W2TiS2Se4 [P3m1], -1.2% uniaxial strain along [11-20]
functional: mTASK
D(E) averaged from about 0.2 eV below to about 0.2 eV above EF: 0.236 states/eV per atom

Ga2K2S3Se [No. 160], at the lattice parameters of Tl2Ga2S3Se
functional: r²SCAN+D3(BJ)
D(E) averaged from about 0.2 eV below to about 0.2 eV above EF: 0.849 states/eV per atom